Computed values

Rb4PtPdC4 in P-3m1, +1.5% biaxial strain in the (0001) plane; PBE0@PBE; theoretical VBM–CBM gap 2.97 eV
rhombohedral copper gallium ditelluride (CuGaTe₂) in R3m; optB88-vdW; theoretical VBM–CBM gap 0.00 eV; vs expt.: CuGaTe2 (chalcopyrite, I-42d): band gap 1.18 eV